Within r²SCAN, crystalline HfTaC2 on a ZrO2 substrate, with 2 O/nm² at the interface (remark: a learned potential made the glass) is found to have a work function of the separated electrode of 5.416 eV and an unrelaxed work of adhesion of 4.160 J/m².
HfTi on a HfSiO4 substrate was studied in r²SCAN (remark: a learned potential made the glass), where its work function of the separated electrode equals 3.451 eV and its unrelaxed work of adhesion equals 3.358 J/m².
Within r²SCAN, crystalline Nb3W on a ZrO2 substrate, with 7 O/nm² at the interface (remark: a learned potential made the glass) is found to have a work function of the separated electrode of 5.159 eV and an unrelaxed work of adhesion of 3.073 J/m².
AlV on a ZrO2 substrate was studied in r²SCAN (remark: a learned potential made the glass), where its work function of the separated electrode equals 4.123 eV and its unrelaxed work of adhesion equals 2.267 J/m².
Ti3Co on amorphous HfO2 was studied in r²SCAN (remark: a learned potential made the glass), where its work function of the separated electrode equals 3.591 eV and its unrelaxed work of adhesion equals 3.718 J/m².
crystalline HfZrC2 on a HfSiO4 substrate, with 4.5 O/nm² at the interface was studied in r²SCAN (remark: a learned potential made the glass), where its work function of the separated electrode equals 4.405 eV.
Within r²SCAN, Hf3Ta on an Al2O3 substrate (remark: a learned potential made the glass) is found to have a work function of the separated electrode of 3.522 eV and an unrelaxed work of adhesion of 3.676 J/m².
Within r²SCAN, crystalline MoWN2 on a HfO2 substrate, with 2 O/nm² at the interface (remark: a learned potential made the glass) is found to have a work function of the separated electrode of 4.854 eV and an unrelaxed work of adhesion of 3.463 J/m².
Within r²SCAN, largely disordered AlCa on amorphous Al2O3 with 4.5 O/nm² between them (remark: a learned potential made the glass) is found to have a work function of the separated electrode of 2.885 eV.
crystalline NbOs on a HfO2 substrate, with 4.5 O/nm² at the interface was studied in r²SCAN (remark: a learned potential made the glass), where its work function of the separated electrode equals 5.029 eV and its unrelaxed work of adhesion equals 3.327 J/m².
Within r²SCAN, crystalline Hf3TaC4 on a HfO2 substrate, with 7 O/nm² at the interface (remark: a learned potential made the glass) is found to have a work function of the separated electrode of 5.085 eV.
Within r²SCAN, crystalline Cu on an Al2O3 substrate, with 2 O/nm² at the interface (remark: a learned potential made the glass) is found to have a work function of the separated electrode of 5.524 eV and an unrelaxed work of adhesion of 1.943 J/m².